Simulation summary

formula; symmetry; case; theory; remark; result
monoclinic Sr2Bi2O2Se3; C2/m, No. 12; (010) slab, 8.1 Å film; HSE12; -; CBM depth below vacuum 2.5 eV
monoclinic Mg2PdAu8; C2/m, No. 12; (001) slab, 18.6 Å film; HSE06; -; computed Eg 0.0 eV
VPt3S4Se4; Pm; sheet, 2 layers; rVV10; -; magnetization M 0.1 Bohr magnetons per atom
hexagonal Y3NiSn5; P-62m, No. 189; -; LDA; doubtful: it includes the strain energy of another functional's geometry; formation energy per atom -0.6 eV per atom
orthorhombic V5Al; Cmmm, No. 65; -; MACE-MPA-0 (machine-learned potential); without LO-TO splitting; highest Γ-point phonon frequency 349 1/cm
chalcopyrite CuGaTe2; -; neutral Ga(i), 32-atom cell, from the pure elements; r2SCAN; -; E_f 2.1 eV
hexagonal Ca5Sb3; P6_3/mcm, No. 193; -; HSE06; -; DOS within ~0.4 eV of EF 0.215 states/eV per atom
tetragonal Mn2ZrGe2; I4/mmm, No. 139; (100) slab, 5.6 Å film; r²SCAN+rVV10; -; magnetization M 1.5 Bohr magnetons per atom
monoclinic GaAlAsSb; Cm, No. 8; Ge(Ga) (site 1 of 3), 1 in 9; LDA; -; computed energy separation between the highest filled and lowest empty states 0.000 eV
cubic RhNiCuZn; F-43m, No. 216; -; MACE-MPA-0 (machine-learned potential); -; V/N 13 Å^3/atom
hexagonal YScCSe; P6_3mc, No. 186; (11-20) slab, 5.4 Å film; HSE06; doubtful: this k-mesh is coarse for a metal; valence band maximum below the vacuum level 4.1 eV
tetragonal Y2ZrInC; P4/mmm, No. 123; -; LDA; -; DOS within ~0.4 eV of EF 0.471 states/eV per atom
cubic IrSn2; Fm-3m, No. 225; -; HSE06; -; DOS within ~0.4 eV of EF 0.362 states/eV per atom
orthorhombic HfCoGe; Pnma, No. 62; -; HISS; -; DOS within ~0.4 eV of EF 0.460 states/eV per atom
orthorhombic MgCd2Hg2Te5; Imm2, No. 44; (100) slab, 9.2 Å film; LDA; doubtful: it includes the strain energy of another functional's geometry; E_surf 0.3 J/m²
Heusler NbCo2Ga; -; (110) slab, 4.2 Å film; r2SCAN; -; magnetization M 0.5 Bohr magnetons per atom